Calculated properties

With rVV10, we obtain for orthorhombic Br1 F5 (Cmc2_1) (at 1.5 GPa) a frequency of the lowest Γ-point optical mode (negative values denote imaginary frequencies) of -50.85 1/cm.
With DFT (r2SCAN), we obtain for monoclinic Ca2 N2 S1 (C2/c) (uniaxial strain ∥ [010]: -0.8%) a frequency of the lowest Γ-point optical mode (negative values denote imaginary frequencies) of 92.47 1/cm.
Calculations on monoclinic Cd1 Ge1 O5 Sn1 (C2/c) with MACE-MPA-0 (machine-learned potential) yield a frequency of the lowest Γ-point optical mode (negative values denote imaginary frequencies) of 26.84 1/cm.
With DFT (r2SCAN), we obtain for rhombohedral Cd1 Hg3 Te4 (R3m) (at 1.5 GPa) (remark: without LO-TO splitting) a maximum zone-center phonon frequency (no LO-TO splitting) of 154 1/cm.